Calculations on a Ga atom (bonded to 4 O; 3.81 Å from the defect) at an O vacancy (charge 0; the missing O was bonded to 2 In, 1 Ga and 1 Zn; nearest metals Zn at 1.5 Å, Ga at 1.7 Å, In at 2.2 Å, In at 2.7 Å and In at 3.2 Å) in amorphous 3:2:1 indium-gallium-zinc oxide with HSE06 on r2SCAN geometries (remark: such values missed their lab check; a learned potential made the glass; the sign means little, as η is near 1) yield a nuclear quadrupole coupling constant C_Q of ⁷¹Ga of -17.4 MHz. With LAK on r2SCAN geometries, we obtain for a Ga atom (bonded to 4 O; 2.86 Å from the defect) at interstitial H (charge -1; as H on metal; nearest metals Zn at 1.7 Å, Zn at 1.7 Å, Ga at 2.9 Å, Zn at 3.1 Å and Ga at 3.4 Å) in amorphous 1:3:6 indium-gallium-zinc oxide (remark: such values missed their lab check; a learned potential made the glass; usually not the lowest form at this charge) a nuclear quadrupole coupling constant C_Q of ⁷¹Ga of -26.6 MHz. Calculations on a Ga atom (bonded to 4 O; 2.63 Å from the defect) at interstitial H (charge +1; as a hydroxyl; nearest metals Ga at 2.6 Å, In at 2.7 Å, In at 2.7 Å, Zn at 3.2 Å and Ga at 3.2 Å) in amorphous 2:3:1 indium-gallium-zinc oxide with r2SCAN meta-GGA (remark: such values missed their lab check; a learned potential made the glass; includes a lasting rearrangement of the glass) yield a nuclear quadrupole coupling constant C_Q of ⁷¹Ga of 15.9 MHz and an asymmetry parameter of the nuclear quadrupole interaction of 0.80. Calculations on a Ga atom (bonded to 4 O; to 5 O without the defect; 2.34 Å from the defect) at an O vacancy with one H 2.8 Å away (charge -1; as H on metal; the missing O was bonded to 3 Ga; the metals nearest to the vacant site are Ga at 1.5 Å, Ga at 1.6 Å, Ga at 2.3 Å, Ga at 2.9 Å and Ga at 3.1 Å) in a-GaZnO (Ga:Zn = 5:1) with LAK on r2SCAN geometries (remark: such values missed their lab check; a learned potential made the glass; metals trap two of the electrons) yield a nuclear quadrupole coupling constant C_Q of ⁷¹Ga of 24.1 MHz. With r2SCAN meta-GGA, we obtain for a Ga atom (neighbours O at 1.83, 1.83 and 1.84 Å; H at 1.68 Å; nearest metal Ga at 3.00 Å; 1.68 Å from the defect) at an O vacancy holding two H (charge +2; as one H on metal and a hydroxyl; the missing O was bonded to 3 Ga; nearest metals Ga at 2.0 Å, Ga at 2.1 Å, Ga at 2.3 Å, Ga at 2.8 Å and Ga at 3.1 Å) in amorphous In-Ga oxide (In:Ga = 1:2) (remark: such values missed their lab check; a learned potential made the glass) a nuclear quadrupole coupling constant C_Q of ⁷¹Ga of -12.5 MHz and an asymmetry parameter of the nuclear quadrupole interaction of 0.79. Calculations on a Ga atom (bonded to 4 O at 1.83 to 1.88 Å) (the 2nd highest in coupling of 3 such) in amorphous In-Ga oxide (In:Ga = 1:1) (defect-free, quenched sample 8) with r2SCAN with semicore states (remark: such values missed their lab check; a learned potential made the glass) yield a nuclear quadrupole coupling constant C_Q of ⁷¹Ga of 18.7 MHz. With HSE06 on r2SCAN geometries, we obtain for a Ga atom (bonded to 4 O; 2.57 Å from the defect) at interstitial H (charge -1; as a hydroxyl; nearest metals Ga at 2.5 Å, Ga at 2.6 Å, Ga at 2.8 Å, Ga at 3.0 Å and Ga at 3.2 Å) in amorphous In-Ga oxide (In:Ga = 1:5) (remark: such values missed their lab check; a learned potential made the glass; metals trap two of the electrons, and in HSE06 such forms are almost never as stable as charge +1; includes a lasting rearrangement of the glass) a nuclear quadrupole coupling constant C_Q of ⁷¹Ga of 24.8 MHz. With LAK on r2SCAN geometries, we obtain for a Ga atom (bonded to 4 O at 1.83 to 1.85 Å) in amorphous-phase Ga2O3 (no defects, quench #6) (remark: such values missed their lab check; a learned potential made the glass; the sign means little, as η is near 1) a nuclear quadrupole coupling constant C_Q of ⁷¹Ga of -13.7 MHz.